{"formula": "α-cristobalite SiO2(101) slab bearing 4.9 single silanols (≡Si-OH) per square nanometer of surface", "case": "band of the symmetric Ga-C stretch of CH3 bonded to Ga (mixed with the Ga-O stretch of O bonded to Ga and Si; motion of the slab's own bonds; 2 modes per cell) at the reacting site after the step O-SiMe3* + GaMe3 → O-GaMe2* + SiMe4 (earlier: SiMe3(NMe2) binds at O-H and loses NMe2 as HNMe2), cell area 1.6 nm²", "xc": "r2SCAN+rVV10", "remark": "such values missed their lab check in r2SCAN+rVV10; the product may have lower forms; less sure, as it couples to atoms that were held", "position of the band's lowest-lying mode in the harmonic approximation [cm^-1]": 539, "harmonic wavenumber of the highest mode in the band [cm^-1]": 563, "harmonic frequency (E ⊥ surface) [cm^-1]": 556, "infrared absorption wavenumber (harmonic approx., in-plane field) [cm^-1]": 550}
{"formula": "Si(100)-(2×1), with one H on each dimer atom", "case": "band of the C-C stretch of CH3 bonded to C (mixed with the rock of CH3 bonded to C; the 3rd highest in wavenumber of 3 such; 4 modes per cell) at the reacting site after the step Si-H* + Hf(NEt2)4 → Si-Hf(NEt2)3* + HNEt2, 1.2 nm² cell", "xc": "r2SCAN+rVV10", "remark": "the product may have lower forms", "position of the band's lowest-lying mode in the harmonic approximation [cm^-1]": 899, "harmonic wavenumber of the highest mode in the band [cm^-1]": 938}
{"formula": "Ru(0001), with a quarter layer of O in hcp hollows (2×2)", "case": "band of the antisymmetric C-H stretch of CH3 bonded to N (the highest in wavenumber of 3 such; 9 modes per cell) at the reacting site after the step Hf(NMe2)4 → Hf(NMe2)3* + NMe2*, 1.0 nm² cell", "xc": "r2SCAN+rVV10", "remark": "such values missed their lab check in r2SCAN+rVV10; the product may have lower forms", "position of the band's lowest-lying mode in the harmonic approximation [cm^-1]": 3031, "harmonic wavenumber of the highest mode in the band [cm^-1]": 3127}
{"formula": "amorphous HfO2 with 6.7 OH per nm²", "case": "band of the rock of CH3 bonded to Si (the highest in wavenumber of 3 such; 3 modes per cell) at the reacting site after the step O-H* + SiMe3(NMe2) → O-SiMe3* + HNMe2, 1.2 nm² cell", "xc": "r2SCAN+rVV10", "remark": "such values missed their lab check in r2SCAN+rVV10; one small patch, and a learned potential made the glass; the product may have lower forms", "position of the band's lowest-lying mode in the harmonic approximation [cm^-1]": 840, "harmonic wavenumber of the highest mode in the band [cm^-1]": 851}